{"formula": "NbS2", "sg": "#164", "case": "2D slab, 3-layer stack", "xc": "PBE+D3(BJ)", "average nearest-neighbor distance [Å]": 2.468, "vertical distance between the top and bottom atoms [Å]": 14.60, "average layer-to-layer distance [Å]": 5.741}
{"formula": "SnSO4", "case": "sheet", "xc": "PBEsol", "ionisation energy [eV]": 8.05}
{"formula": "Cd2O4Si", "sg": "#55", "case": "(010) face, film thickness 4.9 Å", "xc": "LDA", "ionisation energy [eV]": 5.06}
{"formula": "Sb2S3", "sg": "R-3m", "case": "under +1.5% of biaxial strain in the (0001) plane", "xc": "PBE+D3(BJ)", "computed energy separation between the highest filled and lowest empty states [eV]": 0.150}
{"formula": "Ta2NbCo9", "sg": "P-3m1", "case": "(0001) surface, 18.9 Å film", "xc": "PBEsol", "electronic DOS in a window of about ±0.2 eV centered on the Fermi energy [states/eV per atom]": 1.280}
{"formula": "Ni2O4Ti", "sg": "#227", "case": "Al_Ti, with 12.5% aluminum", "xc": "PBEsol", "remark": "doubtful", "M_tot per cell [Bohr magnetons]": 30.99}
{"formula": "ISbSe", "sg": "#62", "case": "S_Se, on 1 of 8 sublattice sites", "xc": "PET-OMat-S (machine-learned potential)", "remark": "doubtful: it includes the strain energy of another functional's geometry", "energy of substitution [eV]": 0.03}
{"formula": "Ge3Hf2N8Si", "sg": "#6", "xc": "PBE", "remark": "doubtful", "hole conductivity effective mass (directional harmonic mean) [m_0]": 1.611}
{"formula": "Ru", "case": "(10-10) face, film thickness 9.4 Å", "xc": "PBE", "electronic DOS in a window of about ±0.2 eV centered on the Fermi energy [states/eV per atom]": 1.352}
{"formula": "AgBi3Na2S6", "sg": "#2", "case": "Va_Bi^{0} (site 1 of 2), 24-atom supercell, referenced to the pure elements", "xc": "PBE", "E_f [eV]": 2.87}
{"formula": "O2V", "case": "film, in (100) orientation,, thickness ~11 Å, S replacing the outermost O atoms", "xc": "LDA", "workfunction [eV]": 5.81}
{"formula": "CoIrRu", "sg": "#44", "xc": "PBE", "E_f [eV per atom]": 0.02}
{"formula": "Ni", "case": "(001) face, film thickness 5.2 Å", "xc": "PBEsol", "electronic DOS in a window of about ±0.2 eV centered on the Fermi energy [states/eV per atom]": 1.626, "spin polarization around the Fermi energy [%]": -79.33, "maximum local spin moment [Bohr magnetons]": 0.797}
{"formula": "TiTaCAl", "sg": "R3m", "case": "(11-20) surface, 6.1 Å film", "xc": "PBE", "workfunction [eV]": 3.54}
{"formula": "CdPb3S6Sn2", "sg": "#6", "xc": "PBE", "Pb2SnS3–Cd2SnS3 mixing energy (P21/m endmembers as reference) [meV per atom]": 12.83}
{"formula": "WMoTe4", "sg": "Pm", "xc": "PBE+D3(BJ)", "average layer-to-layer distance [Å]": 6.660}
{"formula": "InGa3S4", "sg": "P3m1", "case": "neutral S vacancy (site 4 of 4), 32-atom cell", "xc": "HSE06", "computed width of the largest electronic gap close to EF [eV]": 0.893, "computed energy separation between the highest filled and lowest empty states [eV]": 0.893}
{"formula": "CaPtSi3", "sg": "I4mm", "case": "Sc substituting for Ca, 1 in 5", "xc": "LDA", "remark": "doubtful: it includes the strain energy of another functional's geometry", "energy of substitution [eV]": 0.59}
{"formula": "Bi5SbSeTe8", "case": "Bi_Te^{0} (site 2 of 8) in a sheet, 30-site supercell", "xc": "PBEsol", "remark": "doubtful", "workfunction [eV]": 5.05}
{"formula": "6R-I2Pb", "case": "2D slab, 4-layer stack", "xc": "rev-vdW-DF2", "ionisation energy [eV]": 6.29}
{"formula": "I2KTl", "sg": "#123", "case": "(110) face, film thickness 15.3 Å", "xc": "PET-OMat-S (machine-learned potential)", "surface energy [J/m2]": 0.09}
{"formula": "zinc-blende AlP", "sg": "#216", "case": "(110) face, film thickness 5.8 Å", "xc": "PBE", "average nearest-neighbor distance [Å]": 2.353, "film thickness (nucleus to nucleus) [Å]": 4.256, "separation of the closest pair of atoms [Å]": 2.333}
{"formula": "Ca3OSi", "sg": "#74", "case": "In_Ca (10-fold site), with 16.7% indium", "xc": "SCAN", "computed energy separation between the highest filled and lowest empty states [eV]": 0.000}
{"formula": "Ni2Si", "sg": "#62", "case": "(100) face, film thickness 4.9 Å", "xc": "PBEsol", "average nearest-neighbor distance [Å]": 2.285, "film thickness (nucleus to nucleus) [Å]": 4.014, "separation of the closest pair of atoms [Å]": 2.237}